First-principles data

DFT-r2SCAN predicts that interstitial B at the coincidence interface of Al-terminated θ-CuAl2(001) with TiN(001) (Γ = 1/0.72 atoms/nm², 1:4 interface supercell, twisted by 0°, TiN lattice strained 0.3% and 0.3%) (remark: this method missed its lab check; an idealized interface, with no sites tried inside the TiN) has a ΔW_sep per solute atom (Rice-Wang), solute on the CuAl₂ fracture surface, negative for embrittlement of 0.35 eV and a change in work of separation per unit area, solute on the CuAl₂ fracture surface of 0.08 J m⁻².